Calculated properties

compound	symmetry	case	theory	result
Mn-Pd-Cu compound MnPd3Cu4	P4/mmm, No. 123	-	DFT-r2SCAN	maximum local magnetic moment 4.07 μ_B; saturation magnetization 0.50 T; unsigned degree of spin polarisation at E_F 12 %; min(E_non-FM) − E_FM 12 meV per magnetic atom
Mo2FeB2	P4/mbm	-	DFT-r2SCAN	G-modulus 187 GPa; E 461 GPa
high-temperature barium germanate(001) surface	-	-	G0W0 from r2SCAN, with the vacuum from r2SCAN	one-shot GW electron affinity at the most stable facet 0.89 eV; E_vac − E_VBM (G0W0, lowest-energy surface) 7.36 eV
Li-Ca-Zn compound Li5Ca2Zn12	R-3m, No. 166	-	r2SCAN+rVV10	formation energy from the elements -0.21 eV/atom
Ti3Te2	I4/mmm	-	optB86b-vdW	ρ 6.13 g/cm^3; energy above the convex hull of competing phases 78 meV/atom; total density of states (TDOS) at E_F 0.88 per eV per atom
MgCN2 (magnesium cyanamide)	R-3m, No. 166	-	DFT-HSE06	calculated bandgap energy 5.15 eV
Ca3Ga2Si3O12	Ia-3d, No. 230	-	DFT-r2SCAN	formation energy from the elements -3.00 eV/atom
MnP-type iridium monosilicide	-	chlorine in an interstitial position (Cl_i)	DFT-r2SCAN	ΔV on adding one Cl atom 30.1 Å³; change in total magnetization of the cell upon insertion of one Cl atom 0.00 μ_B
Ge7WTe16	I-4, No. 82	-	DFT-HSE06	calculated bandgap energy 0.53 eV
LiSrAgSiS4(001) surface	I-4, No. 82	-	DFT-r2SCAN	surface energy σ 0.50 J/m²
skutterudite BaPt4Ge12(100) surface	-	slab: large	BEEF-vdW, on RPBE's structures	energy of adsorption E_ad of hydrogen at the BEEF-vdW level -0.03 eV; adsorption energy ΔE_ads of CO calculated with the BEEF-vdW functional -0.80 eV; BEEF-vdW adsorption energy of H relative to that of CO 0.77 eV
barium lanthanum oxide (Ba2La2O5)	C2/m, No. 12	-	DFT-HSE06	calculated direct gap E_g^dir 4.35 eV
scandium gallium oxide (Sc3Ga5O12)	Cm, No. 8	-	DFT-r2SCAN	net magnetization 0.00 μ_B/atom
YCoPO	P4/nmm, No. 129	-	DFT-r2SCAN	G-modulus 63 GPa; E 160 GPa
bismuth tin telluride (Bi2Sn2Te5)	P-3m1, No. 164	-	vdW-DF-cx	formation energy from the elements -0.25 eV/atom
Co2ZnGe2	P-3m1	-	DFT-r2SCAN	G-modulus 68 GPa; E 180 GPa
Sc2Fe3Ir	P63/mmc	-	DFT-r2SCAN	V/N 15.2 Å3/atom
Ac-Pt-Al compound AcPtAl	Pnma, No. 62	(101) facet, slab: large	DFT-r2SCAN	r²SCAN adsorption energy of H -0.642 eV; E_ads of CO (r2SCAN) -1.55 eV; E_ads(H) − E_ads(CO) (r²SCAN) 0.90 eV
Sc5Si2Te2	Cmce, No. 64	-	DFT-r2SCAN	V/N 21.4 Å3/atom
Hf-Ni compound Hf3Ni5	Cmcm, No. 63	(112) facet, nonmagnetic calculation	DFT-r2SCAN	E_vac − E_F 3.88 eV
sodium palladium phosphide (Na2Pd3P3)	Immm, No. 71	-	DFT-r2SCAN	G-modulus 27 GPa; E 75 GPa
chalcopyrite copper aluminum disulfide	-	-	DFT-HSE06	formation energy from the elements -0.99 eV/atom
Gd3Si2O8Br	Pnma	-	DFT-r2SCAN	net magnetization 0.00 μ_B/atom
W-Mo-Sn compound W24Mo7Sn	Fm-3m, No. 225	(111) facet	DFT-PBEsol	surface energy σ 3.32 J/m²